Calculated properties

diamond-cubic Ge in Fd-3m, Bi on Ge's site next to a vacancy of Ge, at the measured lattice, charge -2, spin 1/2, about Cs symmetry, nucleus: Bi with 4 Ge at 2.73 to 3.20 Å, part of the defect, 3.29 Å from the atom with the most spin by r2SCAN on HSE06 geometries (remark: probably depends on the cell's size; sensitive to the k-mesh; the isotropic part lacks core polarization) -> isotropic ²⁰⁹Bi hyperfine coupling a 87.5 MHz, anisotropic ²⁰⁹Bi hyperfine constant b (A∥ = a + 2b) 5.28 MHz
Si (silicon), bismuth–selenium defect pair (BiSi–SeSi), charge 0, spin 1/2, about C3v symmetry, nucleus: Bi with 3 Si at 2.62 to 2.63 Å and 1 Se at 3.16 Å, part of the defect, 3.86 Å from the atom with the most spin by DD-PBE0 on HSE06 geometries (remark: probably depends on the cell's size; rough, as it's sensitive to the k-mesh; the isotropic part lacks core polarization) -> isotropic ²⁰⁹Bi hyperfine coupling a 234 MHz, anisotropic ²⁰⁹Bi hyperfine constant b (A∥ = a + 2b) 1.16 MHz
HfSiO4 in I41/amd, Bi on Hf's site, charge 0, spin 1/2, about D2d symmetry, nucleus: Bi with 8 O at 2.21 to 2.35 Å, part of the defect and with the most spin by DD-PBE0 on HSE06 geometries (remark: the isotropic part lacks core polarization) -> isotropic ²⁰⁹Bi hyperfine coupling a 36035 MHz, anisotropic ²⁰⁹Bi hyperfine constant b (A∥ = a + 2b) 8.37 MHz